At the r2SCAN+rVV10 level, cubic C (100) on tetragonal TiAl (110), which rearranged (remark: this method missed its lab check) shows an out-of-plane static dielectric constant of the film of 5.81.

According to HSE06 with r2SCAN's spin-orbit shift, SnSb2Te4 on In2Se3-oct (remark: unreliable, as it has next to no gap) has a calculated E$_g$(In$_2$Se$_3$-oct) of 1.504 eV and a calculated E$_g$(SnSb$_2$Te$_4$) of 0.585 eV.